Simulation summary

SevenNet-l3i5 (machine-learned potential) gives Cd4 S1 Se2 Te1 in Cmmm a G<sub>Hill</sub> of 23.55 GPa, an E<sub>Hill</sub> of 62.41 GPa, a ν<sub>VRH</sub> of 0.325, a polycrystalline P-wave velocity of 3.711 km/s, a transverse acoustic velocity v<sub>T</sub> in polycrystalline form of 1.890 km/s and a Debye temperature derived from elastic moduli of 218.1 K.